First-principles data

At the r²SCAN+rVV10 level, scandium(III) telluride (space group Immm, orthorhombic) shows an average Sc Bader charge of 1.69 e and an average Te Bader charge of -1.12 e.

At the DFT (r2SCAN) level, intermetallic La3Ag9Al2 (space group Immm, orthorhombic) shows an average La Bader charge of 1.52 e, an average Ag Bader charge of -0.66 e and an average Al Bader charge of 0.66 e.